Simulation summary

Calculations on the model's only O atom bonded to four Zr in the amorphous Hf0.5Zr0.5O2 in a stack of a-Hf0.5Zr0.5O2/a-SiO2 stack with PBEsol on HSE06 geometries (remark: atoms' shifts narrowly missed their lab check; one small model of the interface) yield an initial-state O 1s core-level shift relative to the mean line inside amorphous Hf0.5Zr0.5O2 of 0.05 eV. With r2SCAN+rVV10 with HSE06 band edges, we obtain for Ge_Se in α-As2Se3 (occupying 4e with 2 As neighbours at an average 2.43 Å) a ZPL for capture of a valence-band hole (initial charge state -1) of 1.14 eV, a Franck-Condon shift dFC for capture of a hole by a center of charge -1 of 0.60 eV, an average vibrational quantum for hole capture by a center of charge -1 of 7 meV, a lower limit of the Huang-Rhys parameter for hole capture at q = -1 of 79.8, a ΔEb (classical, nonradiative hole capture, q = -1) of 0.12 eV and a FWHM at 300 K of the luminescence from hole capture by a centre of charge -1 of 0.42 eV. With r2SCAN+rVV10, we obtain for HfCl4 adsorbed on a full inhibitor layer of butylphosphonic acid (bound by BuPO3H2 + H* → PC4H10O3* + H2; 5.1 per nm²), less one molecule per cell, on silicon (100) surface, 2×1 dimer reconstruction, with one hydrogen atom on each dimer atom (surface cell area 1.18 nm²) a nearest-neighbor distance from the molecule's Hf to inhibitor O of 2.20 Å and a vertical distance of the precursor's Hf above the undisturbed layer's highest heavy atom of -2.1 Å. Calculations on the reaction Hf(CH3)2* + 2 F* → HfF2(CH3)2(g) at the added Hf atom (originally bonded to 6 F) on HfF4(100) + 1 HfF4 unit (1.52 nm² supercell) with ωB97M-V//r2SCAN+rVV10 (remark: not checked against measurements) yield an energy change on desorption of the etch product of 2.05 eV. With DD-RSH-CAM, we obtain for Rh_Ga in β-Ga2O3 (Wyckoff position 4i, 6-fold coordinated by O, average bond length 2.00 Å) (remark: less sure for a partly filled d or f shell; the carriers may be the host's own; a charge may not be stable; the host's gap may be too wide) a trap level Et − Ev (2+/+) of 1.11 eV and a trap depth Ec − Et (2+/+) of 4.63 eV. Calculations on the gas-phase dissociation InCl2(NSi2H6)⁻ → InCl(NSi2H6)⁻ + Cl with ωB97M-V//ωB97X-D3(BJ) (remark: not checked against measurements) yield a fragmentation energy at 0 K of 2.84 eV. With ωB97M-V//PBE0-D3(BJ), we obtain for the gas-phase reaction SiH2I2 + H2O → SiHI2(OH) + H2 an enthalpy of reaction at 298 K of -89.0 kJ/mol, a ΔG (298 K, 1 bar) of -82 kJ/mol, a ΔG (500 K, 1 bar) of -78 kJ/mol and a ΔG (700 K, 1 bar) of -75 kJ/mol. Calculations on one CH4 molecule in phosphosilicate glass (P/Si molar ratio 0.125, simulated as Si32P4O74) (site of lowest insertion energy in one supercell, nearest atom of the unperturbed glass 3.27 Å from its center, tightest contact H–O 2.67 Å, thermal motion neglected) with r2SCAN+rVV10 (remark: the glass is a bond-switching model) yield a 13th highest harmonic vibrational wavenumber of the guest in the rigid glass of 130 1/cm, a 14th highest harmonic vibrational wavenumber of the guest in the rigid glass of 100 1/cm and a 15th highest harmonic vibrational wavenumber of the guest in the rigid glass of 70 1/cm. Calculations on an O vacancy near the interface of Al2O3 on 4H-SiC(0001) (0.8 Å into the amorphous Al2O3 from interface 1, the Si face, (0001), of 4H-SiC against Al2O3, total charge +1, reaction: H in the O vacancy → the vacancy + H on a nearby anion) with r²SCAN (remark: one path at one site in one model; the products have a lower arrangement; not checked against measurements) yield a reverse energy barrier of 0.10 eV and a ΔE = E_final − E_initial of 2.49 eV. Calculations on amorphous InZnO_x with In/Zn = 1/1 (atomic ratio) with HSE06 (remark: a learned potential made the glass) yield a relative contribution of In orbitals to the top valence state of 2 %, a relative contribution of Zn orbitals to the top valence state of 16 % and a relative contribution of O orbitals to the top valence state of 82 %. With PBE0-D3(BJ), we obtain for the gas-phase reaction NbCl → Nb + Cl a Nb-Cl internuclear distance to the outgoing ligand in the undissociated reactant of 2.289 Å, a cumulative Wiberg-Mayer bond order of the leaving ligand to the remaining fragment of 1.06, an inverse compliance constant of the breaking bond of 229 N/m, a net Bader charge on the leaving group in the reactant of -0.63 e and a vertical bond dissociation energy, electronic energy only of 436 kJ/mol. Calculations on regular Si–O bond near the interface between amorphous InGaZnO4 and amorphous SiO2 on top of it (0.1 Å into the amorphous InGaZnO4 from interface 2, total charge 0, reaction: Si-O + H2O → Si-OH + H-O) with r2SCAN + harmonic transition-state theory (remark: one path at one site in one model; only H's modes are counted, with one too many at the saddle; no tunnelling; not checked against measurements) yield a forward kinetic isotope effect, kH/kD, at 125 °C of 1.9 and a forward kinetic isotope effect, kH/kD, at 400 °C of 1.5.